{"formula": "Zn7S2Te5", "sg": "R3m", "xc": "vdW-DF3-opt1", "remark": "doubtful: it includes the strain energy of another functional's geometry", "E_form [eV per atom]": -0.48}
{"formula": "Au2 Cu2 Pd1 Zn2", "case": "(001)-cut slab, slab thickness of about 12 Å, surface indexed in the ordered cell", "xc": "HSE", "remark": "doubtful", "electron work function [eV]": 4.42}